Calculated properties

Crystal & Symmetry & Case & Theory & Remark & Result \\
\hline
Mo$_{2}$PtC (10$\bar{1}$0) surface & P$\bar{3}$m1, trigonal & 5.0 Å thick film & r2SCAN & - & theoretical E$_{gap}$ 0.00 eV \\
low-pressure magnesium boronitride & - & palladium replacing magnesium (3-fold site), 1 in every 24 substituted & BEEF-vdW & doubtful: it includes the strain energy of another functional's geometry & substitutional energy 3.74 eV \\
Eu$_{2}$PBr (11$\bar{2}$0) surface & R$\bar{3}$m, rhombohedral & 8.4 Å thick film & PBEsol & - & spin polarization P close to the Fermi level 99.45 %; max. atomic spin moment m$_{s}$ 6.846 μ_B \\
La$_{2}$LuScO$_{6}$ & P$\bar{6}$m2, hexagonal & sulfur replacing oxygen (next to 3 Lu), 1 in every 24 substituted & HSE06 & - & substitutional energy 3.28 eV \\
Ti2V2W3 & R-3m & (10-11) surface, 7.5 Å film & HSE06 & doubtful: it includes the strain energy of another functional's geometry & γ$_{surf}$ 2.29 J/m^2 \\
V$_{3}$W$_{2}$Mo$_{3}$ (010) surface & Immm, orthorhombic & 6.5 Å thick film & HSE06 & - & WF 4.85 eV \\
Pd$_{2}$CuAl$_{4}$ & P4/mmm, tetragonal & - & HSE06 & - & mean density of states in a window of roughly ±0.4 eV centred on E$_{F}$ 0.259 states/eV per atom \\
Pd2Au4In3 & - & (001) film, about 8 Å thick (on the ordered crystal's own axes), with Sn for the outermost In & HSE06 & - & mean density of states in a window of roughly ±0.2 eV centred on E$_{F}$ 0.289 states/eV per atom \\
Ruddlesden-Popper Ba$_{2}$ZrO$_{4}$ & - & strontium replacing zirconium, 1 in every 5 substituted & r2SCAN & - & theoretical widest gap in the density of states around E$_{F}$ 3.627 eV; theoretical energy gap between occupied and unoccupied states 0.000 eV \\
Ca$_{2}$Au$_{3}$Ga$_{4}$Al & C222, orthorhombic & indium replacing gallium (site 2 of 3), 1 in every 12 substituted & r2SCAN & - & mean density of states in a window of roughly ±0.4 eV centred on E$_{F}$ 0.387 states/eV per atom \\
CaMgV$_{4}$O$_{10}$ & Amm2, orthorhombic & - & PBEsol & - & magnetization M 0.25 μB/atom \\
Sc$_{4}$MoAl$_{3}$ & I4/mmm, tetragonal & neutral scandium vacancy, 32 atoms/cell & v2-sregTM & - & mean density of states in a window of roughly ±0.4 eV centred on E$_{F}$ 0.731 states/eV per atom \\